Relaxed structures from a DFT study of CoCp(CO)2 adsorbed on hydroxylated wurtzite ZnO(10-10), with 3.0 terminal OH, 3.0 bridging OH and 3.0 H2O per nm²

They can include metastable forms and reference structures, such as a clean host or a free molecule. Learned potentials proposed many of the starting structures, and made any amorphous part.

A slab (C7CoH37O82Zn64), relaxed in r2SCAN+rVV10 with the first 88 atoms held:
191
Lattice="12.9027 0 0 0 10.3924 0 0 0 35" pbc="T T F"
H 1.854 4.167 5.003
H 8.318 4.17 5.008
H 1.847 9.373 5
H 8.319 9.37 5.009
H 6.069 4.037 5.57
H 12.515 4.037 5.569
H 6.075 9.238 5.571
H 12.517 9.236 5.568
O 1.286 4.003 5.761
O 5.088 4.026 5.765
O 7.744 4.007 5.762
O 11.533 4.026 5.764
O 1.282 9.206 5.76
O 5.092 9.226 5.764
O 7.747 9.205 5.763
O 11.533 9.224 5.76
H 4.942 3.122 6.176
H 11.389 3.121 6.174
H 4.946 8.321 6.171
H 11.388 8.32 6.169
H 1.544 2.453 6.562
H 7.999 2.456 6.565
H 1.546 7.647 6.561
H 8.002 7.651 6.565
O 4.84 1.925 7.349
O 11.291 1.925 7.347
Zn 1.596 5.087 7.326
Zn 8.048 5.091 7.327
O 4.841 7.121 7.347
O 11.292 7.121 7.347
Zn 1.595 10.286 7.326
Zn 8.048 10.287 7.33
Zn 4.858 0.016 7.388
Zn 11.307 0.016 7.384
O 1.598 1.899 7.387
O 8.049 1.902 7.389
Zn 4.857 5.213 7.388
Zn 11.308 5.212 7.388
O 1.599 7.095 7.386
O 8.051 7.097 7.39
Zn 3.285 2.573 8.286
Zn 6.37 2.577 8.334
Zn 9.738 2.574 8.288
Zn 12.822 2.575 8.333
O 3.223 4.545 8.29
O 9.675 4.546 8.292
Zn 3.287 7.769 8.285
Zn 6.372 7.772 8.333
Zn 9.739 7.77 8.288
Zn 12.823 7.772 8.332
O 3.223 9.742 8.289
O 9.676 9.742 8.292
O 0.008 4.541 8.365
O 6.46 4.542 8.366
O 0.007 9.737 8.365
O 6.46 9.737 8.367
O 3.217 1.942 10.145
O 9.669 1.943 10.146
O 3.217 7.139 10.144
O 9.669 7.139 10.147
O 0 1.941 10.18
O 6.451 1.942 10.181
Zn 0.002 5.164 10.217
Zn 3.221 5.161 10.169
Zn 6.453 5.164 10.218
Zn 9.673 5.161 10.171
O 0 7.138 10.18
O 6.451 7.138 10.181
Zn 0.001 10.359 10.217
Zn 3.221 10.357 10.169
Zn 6.452 10.36 10.218
Zn 9.673 10.357 10.171
Zn 1.617 2.58 11.08
Zn 4.825 2.575 11.082
Zn 8.068 2.58 11.08
Zn 11.278 2.576 11.082
O 1.624 4.546 11.136
O 4.824 4.545 11.131
O 8.075 4.546 11.136
O 11.277 4.545 11.132
Zn 1.617 7.777 11.079
Zn 4.826 7.771 11.081
Zn 8.068 7.777 11.08
Zn 11.279 7.772 11.082
O 1.623 9.742 11.136
O 4.824 9.74 11.131
O 8.075 9.743 11.136
O 11.276 9.74 11.132
O 8.048 7.158 12.949
O 1.595 1.964 12.954
O 4.84 1.96 12.957
O 8.05 1.962 12.953
O 11.296 1.959 12.957
Zn 1.607 5.188 12.992
Zn 4.838 5.18 12.985
Zn 8.06 5.189 12.989
Zn 11.295 5.182 12.986
O 1.595 7.157 12.95
O 4.841 7.153 12.951
O 11.296 7.155 12.958
Zn 1.605 10.387 12.989
Zn 4.84 10.38 12.983
Zn 8.06 10.386 12.99
Zn 11.293 10.379 12.985
Zn 3.215 2.583 13.88
Zn 6.449 2.578 13.915
Zn 9.67 2.58 13.879
Zn 12.899 2.582 13.921
O 0.002 4.559 13.936
O 3.22 4.554 13.907
O 6.454 4.555 13.923
O 9.673 4.553 13.902
Zn 0 7.773 13.92
Zn 3.217 7.778 13.869
Zn 6.446 7.776 13.908
Zn 9.667 7.78 13.869
O 0.001 9.752 13.931
O 3.22 9.752 13.9
O 6.452 9.754 13.925
O 9.674 9.752 13.906
O 3.207 1.953 15.726
O 9.666 1.958 15.728
Zn 9.75 5.185 15.748
O 3.216 7.157 15.713
O 9.65 7.151 15.715
Zn 3.296 10.381 15.746
O 6.446 1.961 15.792
O 12.895 1.962 15.798
Zn 3.3 5.193 15.756
Zn 6.381 5.185 15.781
Zn 12.838 5.186 15.8
O -0.001 7.161 15.801
O 6.443 7.158 15.781
Zn 6.38 10.381 15.785
Zn 9.756 10.387 15.753
Zn 12.833 10.383 15.788
Zn 4.813 2.629 16.698
Zn 11.268 2.638 16.712
O 1.621 4.511 16.7
O 4.836 4.535 16.728
O 8.068 4.51 16.689
O 11.281 4.546 16.739
Zn 8.062 7.706 16.747
Zn 4.816 7.826 16.699
Zn 11.255 7.815 16.68
O 1.616 9.709 16.698
O 4.83 9.737 16.734
O 8.07 9.712 16.69
O 11.286 9.727 16.742
Zn 1.621 2.509 16.765
Zn 8.072 2.502 16.76
Zn 1.633 7.699 16.768
H 1.682 5.068 17.524
H 8.111 5.062 17.513
H 1.667 10.278 17.514
H 8.118 10.265 17.515
H 4.72 0.536 17.904
H 11.177 0.544 17.92
H 4.766 5.746 17.921
H 11.156 5.749 17.938
O 1.907 1.416 18.332
O 4.578 1.439 18.321
O 8.377 1.42 18.326
O 11.033 1.447 18.329
O 1.995 6.606 18.301
O 4.612 6.65 18.321
O 8.346 6.631 18.323
O 10.973 6.658 18.316
H 3.599 1.458 18.519
H 10.051 1.46 18.524
H 3.616 6.65 18.49
H 9.982 6.652 18.484
H 12.698 9.041 18.827
H 1.31 1.591 19.066
H 7.804 1.587 19.08
H 1.504 6.83 19.109
H 7.751 6.782 19.062
C 12.773 9.075 19.903
H 1.921 9.85 20.277
H 10.8 8.245 20.54
O 12.391 4.934 20.573
C 0.972 9.511 20.664
C 12.788 5.988 20.807
C 11.751 8.669 20.822
Co 0.526 7.54 21.174
C 2.03 6.885 21.688
O 3.036 6.449 22.032
C 0.619 9.406 22.059
C 12.199 8.92 22.153
H 1.266 9.652 22.886
H 11.647 8.729 23.059

A slab (C7CoH37O82Zn64), relaxed in r2SCAN+rVV10 with the first 88 atoms held:
191
Lattice="12.9027 0 0 0 10.3924 0 0 0 35" pbc="T T F"
H 1.854 4.167 5.003
H 8.318 4.17 5.008
H 1.847 9.373 5
H 8.319 9.37 5.009
H 6.069 4.037 5.57
H 12.515 4.037 5.569
H 6.075 9.238 5.571
H 12.517 9.236 5.568
O 1.286 4.003 5.761
O 5.088 4.026 5.765
O 7.744 4.007 5.762
O 11.533 4.026 5.764
O 1.282 9.206 5.76
O 5.092 9.226 5.764
O 7.747 9.205 5.763
O 11.533 9.224 5.76
H 4.942 3.122 6.176
H 11.389 3.121 6.174
H 4.946 8.321 6.171
H 11.388 8.32 6.169
H 1.544 2.453 6.562
H 7.999 2.456 6.565
H 1.546 7.647 6.561
H 8.002 7.651 6.565
O 4.84 1.925 7.349
O 11.291 1.925 7.347
Zn 1.596 5.087 7.326
Zn 8.048 5.091 7.327
O 4.841 7.121 7.347
O 11.292 7.121 7.347
Zn 1.595 10.286 7.326
Zn 8.048 10.287 7.33
Zn 4.858 0.016 7.388
Zn 11.307 0.016 7.384
O 1.598 1.899 7.387
O 8.049 1.902 7.389
Zn 4.857 5.213 7.388
Zn 11.308 5.212 7.388
O 1.599 7.095 7.386
O 8.051 7.097 7.39
Zn 3.285 2.573 8.286
Zn 6.37 2.577 8.334
Zn 9.738 2.574 8.288
Zn 12.822 2.575 8.333
O 3.223 4.545 8.29
O 9.675 4.546 8.292
Zn 3.287 7.769 8.285
Zn 6.372 7.772 8.333
Zn 9.739 7.77 8.288
Zn 12.823 7.772 8.332
O 3.223 9.742 8.289
O 9.676 9.742 8.292
O 0.008 4.541 8.365
O 6.46 4.542 8.366
O 0.007 9.737 8.365
O 6.46 9.737 8.367
O 3.217 1.942 10.145
O 9.669 1.943 10.146
O 3.217 7.139 10.144
O 9.669 7.139 10.147
O 0 1.941 10.18
O 6.451 1.942 10.181
Zn 0.002 5.164 10.217
Zn 3.221 5.161 10.169
Zn 6.453 5.164 10.218
Zn 9.673 5.161 10.171
O 0 7.138 10.18
O 6.451 7.138 10.181
Zn 0.001 10.359 10.217
Zn 3.221 10.357 10.169
Zn 6.452 10.36 10.218
Zn 9.673 10.357 10.171
Zn 1.617 2.58 11.08
Zn 4.825 2.575 11.082
Zn 8.068 2.58 11.08
Zn 11.278 2.576 11.082
O 1.624 4.546 11.136
O 4.824 4.545 11.131
O 8.075 4.546 11.136
O 11.277 4.545 11.132
Zn 1.617 7.777 11.079
Zn 4.826 7.771 11.081
Zn 8.068 7.777 11.08
Zn 11.279 7.772 11.082
O 1.623 9.742 11.136
O 4.824 9.74 11.131
O 8.075 9.743 11.136
O 11.276 9.74 11.132
O 1.593 1.963 12.953
O 4.838 1.958 12.954
O 8.054 1.965 12.953
O 11.298 1.961 12.959
Zn 1.603 5.189 12.991
Zn 4.834 5.184 12.982
Zn 8.062 5.191 12.987
Zn 11.297 5.184 12.985
O 1.594 7.158 12.951
O 4.837 7.155 12.953
O 8.051 7.16 12.951
O 11.297 7.157 12.958
Zn 1.605 10.386 12.99
Zn 4.835 10.379 12.983
Zn 8.061 10.389 12.987
Zn 11.297 10.381 12.985
Zn 3.213 2.583 13.876
Zn 6.446 2.58 13.905
Zn 9.673 2.586 13.877
Zn 12.901 2.581 13.928
O 0 4.56 13.94
O 3.218 4.555 13.903
O 6.452 4.557 13.916
O 9.675 4.558 13.903
Zn 0 7.776 13.924
Zn 3.212 7.779 13.877
Zn 6.445 7.778 13.904
Zn 9.671 7.782 13.871
O 0.002 9.755 13.936
O 3.219 9.751 13.903
O 6.453 9.754 13.918
O 9.674 9.755 13.902
Zn 9.754 0.004 15.743
O 3.209 1.957 15.72
O 9.667 1.969 15.73
Zn 9.756 5.193 15.747
O 3.206 7.152 15.721
O 9.661 7.159 15.722
O 6.444 1.964 15.78
O 12.898 1.97 15.809
Zn 3.293 5.188 15.752
Zn 6.374 5.186 15.77
Zn 12.834 5.185 15.805
O 6.441 7.158 15.778
O 12.898 7.16 15.803
Zn 3.296 10.386 15.752
Zn 6.378 10.384 15.774
Zn 12.841 10.388 15.797
Zn 8.064 2.511 16.741
Zn 4.813 2.629 16.696
Zn 11.271 2.64 16.722
O 1.618 4.511 16.703
O 4.833 4.537 16.725
O 8.066 4.521 16.683
Zn 8.063 7.71 16.735
Zn 4.811 7.824 16.693
Zn 11.267 7.837 16.692
O 1.619 9.707 16.697
O 4.835 9.732 16.724
O 8.07 9.716 16.682
O 11.28 9.745 16.735
Zn 1.628 2.506 16.779
O 11.276 4.549 16.753
Zn 1.624 7.704 16.778
H 1.682 5.075 17.523
H 8.095 5.094 17.496
H 1.683 10.271 17.518
H 8.108 10.265 17.508
H 4.756 0.542 17.907
H 11.162 0.531 17.904
H 4.749 5.736 17.905
H 11.162 5.756 17.938
O 1.977 1.395 18.308
O 4.606 1.444 18.316
O 8.349 1.443 18.326
O 11.002 1.431 18.326
O 1.967 6.603 18.316
O 4.604 6.639 18.316
O 8.329 6.631 18.318
O 10.994 6.667 18.323
H 3.615 1.446 18.494
H 10.015 1.443 18.489
H 3.616 6.646 18.503
H 10.011 6.675 18.493
H 7.688 6.765 19.021
H 1.465 1.566 19.105
H 7.742 1.609 19.052
H 1.433 6.75 19.103
H 9.307 4.053 19.221
C 9.488 4.068 20.284
H 9.781 1.915 20.786
O 0.52 2.217 20.797
H 9.519 6.24 20.773
C 12.595 3.008 20.942
O 0.309 6.356 20.86
C 12.468 5.483 20.981
C 9.736 2.942 21.115
C 9.599 5.218 21.107
Co 11.374 4.18 21.172
C 9.93 3.396 22.467
C 9.848 4.798 22.462
H 10.14 2.768 23.318
H 9.982 5.452 23.309

A slab (C7CoH37O82Zn64), relaxed in r2SCAN+rVV10 with the first 88 atoms held:
191
Lattice="12.9027 0 0 0 10.3924 0 0 0 35" pbc="T T F"
H 1.854 4.167 5.003
H 8.318 4.17 5.008
H 1.847 9.373 5
H 8.319 9.37 5.009
H 6.069 4.037 5.57
H 12.515 4.037 5.569
H 6.075 9.238 5.571
H 12.517 9.236 5.568
O 1.286 4.003 5.761
O 5.088 4.026 5.765
O 7.744 4.007 5.762
O 11.533 4.026 5.764
O 1.282 9.206 5.76
O 5.092 9.226 5.764
O 7.747 9.205 5.763
O 11.533 9.224 5.76
H 4.942 3.122 6.176
H 11.389 3.121 6.174
H 4.946 8.321 6.171
H 11.388 8.32 6.169
H 1.544 2.453 6.562
H 7.999 2.456 6.565
H 1.546 7.647 6.561
H 8.002 7.651 6.565
O 4.84 1.925 7.349
O 11.291 1.925 7.347
Zn 1.596 5.087 7.326
Zn 8.048 5.091 7.327
O 4.841 7.121 7.347
O 11.292 7.121 7.347
Zn 1.595 10.286 7.326
Zn 8.048 10.287 7.33
Zn 4.858 0.016 7.388
Zn 11.307 0.016 7.384
O 1.598 1.899 7.387
O 8.049 1.902 7.389
Zn 4.857 5.213 7.388
Zn 11.308 5.212 7.388
O 1.599 7.095 7.386
O 8.051 7.097 7.39
Zn 3.285 2.573 8.286
Zn 6.37 2.577 8.334
Zn 9.738 2.574 8.288
Zn 12.822 2.575 8.333
O 3.223 4.545 8.29
O 9.675 4.546 8.292
Zn 3.287 7.769 8.285
Zn 6.372 7.772 8.333
Zn 9.739 7.77 8.288
Zn 12.823 7.772 8.332
O 3.223 9.742 8.289
O 9.676 9.742 8.292
O 0.008 4.541 8.365
O 6.46 4.542 8.366
O 0.007 9.737 8.365
O 6.46 9.737 8.367
O 3.217 1.942 10.145
O 9.669 1.943 10.146
O 3.217 7.139 10.144
O 9.669 7.139 10.147
O 0 1.941 10.18
O 6.451 1.942 10.181
Zn 0.002 5.164 10.217
Zn 3.221 5.161 10.169
Zn 6.453 5.164 10.218
Zn 9.673 5.161 10.171
O 0 7.138 10.18
O 6.451 7.138 10.181
Zn 0.001 10.359 10.217
Zn 3.221 10.357 10.169
Zn 6.452 10.36 10.218
Zn 9.673 10.357 10.171
Zn 1.617 2.58 11.08
Zn 4.825 2.575 11.082
Zn 8.068 2.58 11.08
Zn 11.278 2.576 11.082
O 1.624 4.546 11.136
O 4.824 4.545 11.131
O 8.075 4.546 11.136
O 11.277 4.545 11.132
Zn 1.617 7.777 11.079
Zn 4.826 7.771 11.081
Zn 8.068 7.777 11.08
Zn 11.279 7.772 11.082
O 1.623 9.742 11.136
O 4.824 9.74 11.131
O 8.075 9.743 11.136
O 11.276 9.74 11.132
O 1.596 1.963 12.952
O 4.841 1.961 12.957
O 8.047 1.963 12.951
O 11.293 1.959 12.956
Zn 1.606 5.19 12.989
Zn 4.84 5.183 12.984
Zn 8.062 5.192 12.988
Zn 11.295 5.185 12.985
O 1.595 7.159 12.952
O 4.844 7.155 12.954
O 8.054 7.16 12.952
O 11.298 7.157 12.959
Zn 1.605 10.386 12.989
Zn 4.839 10.382 12.982
Zn 8.054 10.387 12.989
Zn 11.292 10.377 12.986
Zn 3.214 2.583 13.875
Zn 6.449 2.579 13.914
Zn 9.667 2.586 13.872
Zn 12.898 2.582 13.915
O 0.003 4.559 13.933
O 3.22 4.555 13.904
O 6.455 4.557 13.922
O 9.674 4.558 13.903
Zn 3.216 7.78 13.869
Zn 6.452 7.779 13.906
Zn 9.674 7.78 13.882
Zn 12.901 7.774 13.927
O 0.003 9.752 13.927
O 3.221 9.753 13.903
O 6.447 9.757 13.933
O 9.667 9.752 13.896
O 3.21 1.953 15.724
O 9.653 1.963 15.719
Zn 3.296 5.198 15.748
O 3.215 7.162 15.716
O 9.671 7.157 15.729
Zn 3.296 10.38 15.749
Zn 9.74 10.391 15.741
O 6.442 1.962 15.793
O 12.894 1.959 15.788
Zn 6.392 5.193 15.776
Zn 9.757 5.194 15.75
Zn 12.835 5.191 15.795
O 0.003 7.163 15.808
O 6.456 7.165 15.783
Zn 6.374 10.382 15.794
Zn 12.828 10.377 15.788
Zn 1.616 2.503 16.748
Zn 4.813 2.642 16.683
Zn 11.262 2.629 16.693
O 1.622 4.509 16.693
O 4.838 4.546 16.72
O 8.07 4.518 16.69
O 11.285 4.537 16.733
Zn 4.825 7.825 16.682
Zn 11.274 7.837 16.726
O 1.619 9.707 16.693
O 8.061 9.713 16.693
O 11.268 9.741 16.711
Zn 8.069 2.512 16.758
Zn 1.628 7.701 16.777
Zn 8.081 7.707 16.758
O 4.823 9.74 16.759
H 1.675 5.046 17.527
H 8.117 5.074 17.514
H 1.655 10.264 17.515
H 8.117 10.268 17.516
H 11.189 0.549 17.938
H 4.715 0.564 17.905
H 4.773 5.734 17.884
H 11.181 5.737 17.926
O 1.896 1.436 18.336
O 8.372 1.427 18.323
O 4.566 1.466 18.323
O 11.031 1.459 18.321
O 2.003 6.594 18.306
O 4.605 6.632 18.302
O 8.367 6.62 18.324
O 11.029 6.64 18.331
H 3.597 6.624 18.433
H 3.587 1.484 18.511
H 10.049 1.465 18.514
H 10.048 6.65 18.523
H 1.233 1.572 19.02
H 7.805 1.593 19.08
H 7.795 6.791 19.076
H 1.643 6.895 19.152
H 3.86 9.166 19.235
O 12.641 9.418 19.416
C 0.579 9.057 20.115
C 3.65 9.114 20.293
H 2.778 0.741 20.706
H 4.274 7.057 20.837
C 3.869 8.01 21.135
Co 1.835 8.513 21.146
C 3.071 10.167 21.086
C 0.902 7.204 21.749
O 0.281 6.33 22.164
C 2.962 9.722 22.427
C 3.414 8.374 22.451
H 3.425 7.729 23.315
H 2.57 10.283 23.259

A slab (C7CoH37O82Zn64), relaxed in r2SCAN+rVV10 with the first 88 atoms held:
191
Lattice="12.9027 0 0 0 10.3924 0 0 0 35" pbc="T T F"
H 1.854 4.167 5.003
H 8.318 4.17 5.008
H 1.847 9.373 5
H 8.319 9.37 5.009
H 6.069 4.037 5.57
H 12.515 4.037 5.569
H 6.075 9.238 5.571
H 12.517 9.236 5.568
O 1.286 4.003 5.761
O 5.088 4.026 5.765
O 7.744 4.007 5.762
O 11.533 4.026 5.764
O 1.282 9.206 5.76
O 5.092 9.226 5.764
O 7.747 9.205 5.763
O 11.533 9.224 5.76
H 4.942 3.122 6.176
H 11.389 3.121 6.174
H 4.946 8.321 6.171
H 11.388 8.32 6.169
H 1.544 2.453 6.562
H 7.999 2.456 6.565
H 1.546 7.647 6.561
H 8.002 7.651 6.565
O 4.84 1.925 7.349
O 11.291 1.925 7.347
Zn 1.596 5.087 7.326
Zn 8.048 5.091 7.327
O 4.841 7.121 7.347
O 11.292 7.121 7.347
Zn 1.595 10.286 7.326
Zn 8.048 10.287 7.33
Zn 4.858 0.016 7.388
Zn 11.307 0.016 7.384
O 1.598 1.899 7.387
O 8.049 1.902 7.389
Zn 4.857 5.213 7.388
Zn 11.308 5.212 7.388
O 1.599 7.095 7.386
O 8.051 7.097 7.39
Zn 3.285 2.573 8.286
Zn 6.37 2.577 8.334
Zn 9.738 2.574 8.288
Zn 12.822 2.575 8.333
O 3.223 4.545 8.29
O 9.675 4.546 8.292
Zn 3.287 7.769 8.285
Zn 6.372 7.772 8.333
Zn 9.739 7.77 8.288
Zn 12.823 7.772 8.332
O 3.223 9.742 8.289
O 9.676 9.742 8.292
O 0.008 4.541 8.365
O 6.46 4.542 8.366
O 0.007 9.737 8.365
O 6.46 9.737 8.367
O 3.217 1.942 10.145
O 9.669 1.943 10.146
O 3.217 7.139 10.144
O 9.669 7.139 10.147
O 0 1.941 10.18
O 6.451 1.942 10.181
Zn 0.002 5.164 10.217
Zn 3.221 5.161 10.169
Zn 6.453 5.164 10.218
Zn 9.673 5.161 10.171
O 0 7.138 10.18
O 6.451 7.138 10.181
Zn 0.001 10.359 10.217
Zn 3.221 10.357 10.169
Zn 6.452 10.36 10.218
Zn 9.673 10.357 10.171
Zn 1.617 2.58 11.08
Zn 4.825 2.575 11.082
Zn 8.068 2.58 11.08
Zn 11.278 2.576 11.082
O 1.624 4.546 11.136
O 4.824 4.545 11.131
O 8.075 4.546 11.136
O 11.277 4.545 11.132
Zn 1.617 7.777 11.079
Zn 4.826 7.771 11.081
Zn 8.068 7.777 11.08
Zn 11.279 7.772 11.082
O 1.623 9.742 11.136
O 4.824 9.74 11.131
O 8.075 9.743 11.136
O 11.276 9.74 11.132
O 8.05 1.962 12.95
O 1.594 1.96 12.952
O 4.836 1.958 12.954
O 11.297 1.96 12.957
Zn 1.607 5.19 12.99
Zn 4.837 5.183 12.982
Zn 8.062 5.193 12.985
Zn 11.298 5.185 12.984
O 1.594 7.159 12.953
O 4.84 7.154 12.952
O 8.056 7.161 12.952
O 11.3 7.158 12.96
Zn 1.603 10.383 12.992
Zn 4.835 10.379 12.982
Zn 8.062 10.387 12.988
Zn 11.298 10.38 12.986
Zn 0.001 2.578 13.923
Zn 3.212 2.58 13.878
Zn 6.444 2.58 13.903
Zn 9.669 2.585 13.867
O 0.002 4.558 13.934
O 3.22 4.552 13.9
O 6.455 4.557 13.916
O 9.675 4.558 13.9
Zn 0.001 7.776 13.931
Zn 3.216 7.777 13.876
Zn 6.447 7.777 13.902
Zn 9.675 7.783 13.876
O 3.219 9.75 13.903
O 0 9.755 13.943
O 6.452 9.753 13.917
O 9.675 9.755 13.903
O 3.205 1.952 15.723
O 9.657 1.962 15.716
Zn 3.299 5.185 15.749
Zn 9.753 5.203 15.739
O 3.217 7.15 15.719
O 9.67 7.168 15.729
Zn 9.756 10.388 15.748
O 6.439 1.961 15.777
O 12.896 1.959 15.801
Zn 6.381 5.186 15.771
Zn 12.843 5.191 15.794
O 0 7.166 15.814
O 6.449 7.158 15.776
Zn 3.298 10.382 15.751
Zn 6.376 10.382 15.773
Zn 12.833 10.377 15.808
Zn 8.065 2.51 16.735
Zn 4.81 2.625 16.693
Zn 11.263 2.648 16.679
O 1.62 4.5 16.683
O 4.84 4.533 16.721
O 8.072 4.518 16.68
O 11.28 4.555 16.732
Zn 8.065 7.71 16.737
Zn 4.819 7.824 16.695
Zn 11.274 7.836 16.722
O 1.627 9.7 16.693
O 4.836 9.732 16.73
O 8.067 9.719 16.687
Zn 1.621 2.499 16.776
Zn 1.635 7.691 16.785
O 11.274 9.746 16.758
H 1.691 5.063 17.507
H 8.111 5.068 17.504
H 1.666 10.221 17.534
H 8.095 10.296 17.498
H 4.734 0.538 17.907
H 11.147 0.574 17.938
H 4.781 5.73 17.896
H 11.155 5.729 17.905
O 1.946 1.439 18.348
O 4.592 1.442 18.318
O 8.296 1.43 18.324
O 10.99 1.491 18.31
O 2.005 6.54 18.293
O 4.631 6.631 18.313
O 8.349 6.641 18.323
O 10.988 6.627 18.328
H 3.605 1.457 18.511
H 10.02 1.496 18.529
H 3.64 6.622 18.49
H 9.997 6.635 18.484
H 7.617 1.571 18.99
H 1.427 1.655 19.128
H 1.479 6.755 19.068
H 7.743 6.788 19.054
O 0.398 8.74 19.309
H 9.051 9.164 19.401
C 12.479 9.155 20.007
C 9.375 9.237 20.428
H 10.297 7.227 20.785
H 8.893 0.938 20.989
Co 11.289 9.822 21.025
C 12.198 0.877 21.167
O 12.832 1.837 21.216
C 10.042 8.202 21.172
C 9.29 10.366 21.26
C 10.316 8.682 22.485
C 9.888 10.029 22.529
H 10.803 8.136 23.276
H 9.989 0.309 23.366

A slab (C7CoH37O82Zn64), relaxed in r2SCAN+rVV10 with the first 88 atoms held:
191
Lattice="12.9027 0 0 0 10.3924 0 0 0 35" pbc="T T F"
H 1.854 4.167 5.003
H 8.318 4.17 5.008
H 1.847 9.373 5
H 8.319 9.37 5.009
H 6.069 4.037 5.57
H 12.515 4.037 5.569
H 6.075 9.238 5.571
H 12.517 9.236 5.568
O 1.286 4.003 5.761
O 5.088 4.026 5.765
O 7.744 4.007 5.762
O 11.533 4.026 5.764
O 1.282 9.206 5.76
O 5.092 9.226 5.764
O 7.747 9.205 5.763
O 11.533 9.224 5.76
H 4.942 3.122 6.176
H 11.389 3.121 6.174
H 4.946 8.321 6.171
H 11.388 8.32 6.169
H 1.544 2.453 6.562
H 7.999 2.456 6.565
H 1.546 7.647 6.561
H 8.002 7.651 6.565
O 4.84 1.925 7.349
O 11.291 1.925 7.347
Zn 1.596 5.087 7.326
Zn 8.048 5.091 7.327
O 4.841 7.121 7.347
O 11.292 7.121 7.347
Zn 1.595 10.286 7.326
Zn 8.048 10.287 7.33
Zn 4.858 0.016 7.388
Zn 11.307 0.016 7.384
O 1.598 1.899 7.387
O 8.049 1.902 7.389
Zn 4.857 5.213 7.388
Zn 11.308 5.212 7.388
O 1.599 7.095 7.386
O 8.051 7.097 7.39
Zn 3.285 2.573 8.286
Zn 6.37 2.577 8.334
Zn 9.738 2.574 8.288
Zn 12.822 2.575 8.333
O 3.223 4.545 8.29
O 9.675 4.546 8.292
Zn 3.287 7.769 8.285
Zn 6.372 7.772 8.333
Zn 9.739 7.77 8.288
Zn 12.823 7.772 8.332
O 3.223 9.742 8.289
O 9.676 9.742 8.292
O 0.008 4.541 8.365
O 6.46 4.542 8.366
O 0.007 9.737 8.365
O 6.46 9.737 8.367
O 3.217 1.942 10.145
O 9.669 1.943 10.146
O 3.217 7.139 10.144
O 9.669 7.139 10.147
O 0 1.941 10.18
O 6.451 1.942 10.181
Zn 0.002 5.164 10.217
Zn 3.221 5.161 10.169
Zn 6.453 5.164 10.218
Zn 9.673 5.161 10.171
O 0 7.138 10.18
O 6.451 7.138 10.181
Zn 0.001 10.359 10.217
Zn 3.221 10.357 10.169
Zn 6.452 10.36 10.218
Zn 9.673 10.357 10.171
Zn 1.617 2.58 11.08
Zn 4.825 2.575 11.082
Zn 8.068 2.58 11.08
Zn 11.278 2.576 11.082
O 1.624 4.546 11.136
O 4.824 4.545 11.131
O 8.075 4.546 11.136
O 11.277 4.545 11.132
Zn 1.617 7.777 11.079
Zn 4.826 7.771 11.081
Zn 8.068 7.777 11.08
Zn 11.279 7.772 11.082
O 1.623 9.742 11.136
O 4.824 9.74 11.131
O 8.075 9.743 11.136
O 11.276 9.74 11.132
O 4.83 7.151 12.95
O 8.061 7.159 12.944
O 1.597 1.965 12.958
O 4.833 1.961 12.953
O 8.053 1.962 12.95
O 11.301 1.958 12.956
Zn 1.604 5.186 12.997
Zn 4.816 5.178 12.988
Zn 8.059 5.192 12.98
Zn 11.3 5.185 12.983
O 1.594 7.156 12.958
O 11.308 7.158 12.964
Zn 1.605 10.385 12.993
Zn 4.829 10.382 12.981
Zn 8.066 10.389 12.985
Zn 11.303 10.377 12.985
Zn 3.217 2.598 13.882
Zn 6.445 2.572 13.905
Zn 9.673 2.577 13.871
Zn 12.901 2.584 13.924
O 6.449 4.547 13.889
O 3.207 4.57 13.942
O 9.674 4.55 13.885
Zn 0.006 7.764 13.947
Zn 3.214 7.768 13.887
Zn 6.447 7.787 13.871
Zn 9.676 7.786 13.867
O 0.003 9.743 13.94
O 3.218 9.741 13.902
O 6.452 9.761 13.909
O 9.678 9.757 13.902
O 12.9 4.565 13.954
Zn 3.318 -0.001 15.743
Zn 9.755 0 15.748
O 3.237 1.958 15.719
O 9.668 1.964 15.723
Zn 6.383 5.181 15.734
Zn 9.727 5.187 15.719
O 6.459 7.149 15.727
O 3.213 7.155 15.747
O 9.664 7.155 15.713
Zn 6.385 0.001 15.767
O 6.446 1.968 15.782
O 12.88 1.955 15.798
Zn 3.269 5.191 15.816
Zn 12.821 5.185 15.82
O 0.02 7.16 15.849
Zn 12.82 10.375 15.8
Zn 1.629 2.442 16.746
Zn 4.826 2.644 16.729
Zn 11.264 2.641 16.712
O 1.588 4.458 16.704
O 8.059 4.506 16.662
O 4.853 4.551 16.711
O 11.245 4.558 16.749
Zn 8.055 7.712 16.71
Zn 4.851 7.818 16.663
Zn 11.257 7.821 16.713
O 4.847 9.721 16.711
O 8.069 9.713 16.677
O 11.271 9.729 16.747
O 1.626 9.755 16.687
Zn 8.068 2.503 16.75
Zn 1.649 7.77 16.778
H 8.071 5.071 17.481
H 1.679 10.284 17.53
H 8.114 10.259 17.506
H 1.515 4.7 17.659
H 4.772 0.517 17.889
H 11.17 0.545 17.923
H 4.935 5.711 17.869
H 10.993 5.708 17.863
O 1.991 1.404 18.324
O 4.647 1.418 18.309
O 8.375 1.427 18.319
O 11.014 1.449 18.328
O 4.912 6.627 18.297
O 8.246 6.611 18.288
O 10.796 6.599 18.307
H 3.666 1.445 18.513
H 10.026 1.456 18.512
H 9.789 6.615 18.466
O 2.246 6.885 18.463
H 4.002 6.674 18.663
H 7.605 6.754 18.99
O 0.237 7.415 19.012
H 7.794 1.587 19.067
H 1.52 1.7 19.106
C 1.223 6.486 19.136
H 12.262 7.026 19.198
O 3.71 4.063 19.529
H 11.154 4.375 19.533
C 2.624 4.422 19.718
H 12.702 2.293 20.087
Co 1.045 4.93 20.077
C 11.921 4.351 20.288
C 12.754 3.251 20.581
C 12.264 5.405 21.193
H 11.805 6.381 21.23
C 0.706 3.622 21.666
H 1.474 3 22.102
C 0.387 4.947 22.063
H 0.85 5.509 22.858
